DFT results

Calculations on Sb on Y's site in cubic Y2O3 (Ia-3) (charge -3, spin 1/2, on the Y site with 6 O at a mean 2.28 Å, about C2 symmetry, nucleus: Sb with 2 O at 2.15 to 2.16 Å, part of the defect and with the most spin) with r2SCAN on HSE06 geometries (remark: this charge is never the stable one; the sign means little, as η is near 1) yield a ¹²¹Sb NQCC of 818 MHz.